the reaction MoO2Br2* + AlH3* → AlH3Br* + MoO2Br* on Mo(110); optB88-vdW//rev-vdW-DF2 (remark: the same calculation in rev-vdW-DF2 missed its lab check; the path may rise further; only an estimate, as no saddle converged); energy barrier measured from the isolated adsorbed reactants 0.83 eV
reaction between adsorbed cyclo[C(C(C)(CH$_{2}$))CCC(CH$_{3}$)(O)CHCH] and adsorbed O that yields adsorbed cyclo[C(C(C)(CH))CCC(CH$_{3}$)(O)CHCH] and OH on Ru(10-11); optB88-vdW//rev-vdW-DF2 (remark: the same calculation in rev-vdW-DF2 missed its lab check); energy barrier measured from the isolated adsorbed reactants 1.85 eV